First-principles data

With ωB97M-V with measured sublimation enthalpies and rev-vdW-DF2's formation energy of the solid, we obtain for the reaction Ir(acac)(CO)2(g) + 2 AlCl3(g) + 2 H2(g) → IrAl(s) + Al(acac)Cl2(g) + 2 CO(g) + 4 HCl(g) (acac: acetylacetonate) (remark: this method missed its lab check) a ΔH(298 K) of reaction of 0.37 eV.

With CCSD(T) with measured sublimation enthalpies, we obtain for the reaction Ir(CH2CHCH2)3(g) + 6 HCHO(g) → Ir(s) + 9/2 C2H4(g) + 6 CO(g) + 9/2 H2(g) a ΔH(298 K) of reaction of -0.08 eV.

Calculations on the Ru deposition reaction Ru(CH₂CHCHCH₂)(CO)₃(g) + 3/4 CH₃CH(CH₃)OH(g) → Ru(s) + 3/4 CH₃C(CH₂)OH(g) + 1/4 CH₂CHCHCH₂(g) + 3 CH₂CO(g) with ωB97M(2) with measured sublimation enthalpies (remark: the same calculation in ωB97M-V missed its lab check) yield a ΔH(298 K) of reaction of 4.05 eV.

Calculations on the reaction 5 Al(CH3CH(CH2)CH3)3(g) + TaF5(g) → Ta(s) + 5 Al(CH3CH(CH2)CH3)2F(g) + 5/2 CH3CH(CH3)CH3(g) + 5/2 CH3C(CH2)CH3(g) with CCSD(T) with measured sublimation enthalpies yield a ΔH(298 K) of reaction of -1.97 eV.

Calculations on the reaction 2 Zn(C2H5)2(g) + MoO2I2(g) → Mo(s) + 2 Zn(C2H5)I(g) + C2H4(g) + 2 CO(g) + 3 H2(g) with ωB97M(2) with measured sublimation enthalpies (remark: the same calculation in ωB97M-V missed its lab check) yield a ΔH(298 K) of reaction of 1.28 eV.

With CCSD(T) with measured sublimation enthalpies and rev-vdW-DF2's formation energy of the solid, we obtain for the reaction Ni(dmap)2(g) + 1/2 Si2H6(g) → NiSi(s) + 2 CH3N(CH3)CH2C(CH3)O(g) + 5/2 H2(g) (dmap: 1-dimethylamino-2-propoxide) a ΔH(298 K) of reaction of 0.08 eV.

With ωB97M(2) with measured sublimation enthalpies and rev-vdW-DF2's formation energy of the solid, we obtain for the reaction Ru(dmbd)(CO)3(g) + 2 [Al(CH3)2Cl]2(g) → RuAl2(s) + 2 Al(CH3)Cl2(g) + dmbd(g) + 3 CO(g) + 6 CH3(g) (dmbd: 2,3-dimethylbutadiene) (remark: the same calculation in ωB97M-V missed its lab check) a ΔH(298 K) of reaction of 13.85 eV.

With ωB97M(2) with measured sublimation enthalpies and rev-vdW-DF2's formation energy of the solid, we obtain for the reaction 3 Ir(CH2CHCH2)(CO)3(g) + 5/3 Si3H8(g) → Ir3Si5(s) + 3 CH3CHCH2(g) + 9 CO(g) + 31/6 H2(g) (remark: the same calculation in ωB97M-V missed its lab check) a ΔH(298 K) of reaction of -2.13 eV.

With ωB97M-V with measured sublimation enthalpies, we obtain for the reaction Rh(EtCp)(chd)(g) + 39/4 O2(g) → Rh(s) + C6H6(g) + 7 CO2(g) + 11/2 H2O(g) (chd: 1,3-cyclohexadiene) (remark: this method missed its lab check) a ΔH(298 K) of reaction of -42.82 eV.

With CCSD(T) with measured sublimation enthalpies and rev-vdW-DF2's formation energy of the solid, we obtain for the reaction 2 MoOCl4(g) + 7 SiH2Cl2(g) → MoSi2(s) + MoO2Cl2(g) + 5 SiCl4(g) + 7 H2(g) a ΔH(298 K) of reaction of -7.78 eV.

Calculations on the reaction Co(iPr-dad)2(g) + 4 SiH3Cl(g) → CoSi2(s) + 8/3 CH3CCH(g) + 2 SiCl2(g) + 2 CH3CN(g) + C2H4(g) + 2 HCN(g) + 32/3 H2(g) (iPr-dad: 1,4-diisopropyl-1,4-diazabutadiene) with ωB97M-V with measured sublimation enthalpies and rev-vdW-DF2's formation energy of the solid (remark: this method missed its lab check) yield a ΔH(298 K) of reaction of 11.44 eV.

With ωB97M-V with measured sublimation enthalpies and rev-vdW-DF2's formation energy of the solid, we obtain for the reaction WBr5(g) + 3/2 Si3H8(g) → WSi2(s) + 5/2 SiBr2(g) + 6 H2(g) (remark: this method missed its lab check) a ΔH(298 K) of reaction of -2.16 eV.

With ωB97M-V with measured sublimation enthalpies and rev-vdW-DF2's formation energy of the solid, we obtain for the reaction TaCp(CO)4(g) + 3 Al(CH3)3(g) + 28/11 H2(g) → Al3Ta(s) + CpH(g) + 27/22 C2H4(g) + 4 CO(g) + 72/11 CH4(g) (remark: this method missed its lab check) a ΔH(298 K) of reaction of -1.49 eV.

Calculations on the reaction Ti(N(CH3)2)3Cp(g) + Si2H6(g) → TiSi2(s) + 3 CH3NCH2(g) + 5/2 C2H4(g) + 2 H2(g) with CCSD(T) with measured sublimation enthalpies and rev-vdW-DF2's formation energy of the solid yield a ΔH(298 K) of reaction of 3.07 eV.

Calculations on the reaction NbH3Cp2(g) + Si2Cl6(g) + 5/2 H2(g) → NbSi2(s) + 2 CpH(g) + 6 HCl(g) with ωB97M(2) with measured sublimation enthalpies and rev-vdW-DF2's formation energy of the solid (remark: the same calculation in ωB97M-V missed its lab check) yield a ΔH(298 K) of reaction of 3.79 eV.

With ωB97M-V with measured sublimation enthalpies and rev-vdW-DF2's formation energy of the solid, we obtain for the reaction Ti(CH3)2Cp2(g) + 17/2 [AlH(CH3)2]2(g) → Al3Ti(s) + 2 AlCp(g) + 12 Al(CH3)3(g) + 17/2 H2(g) (remark: this method missed its lab check) a ΔH(298 K) of reaction of 6.13 eV.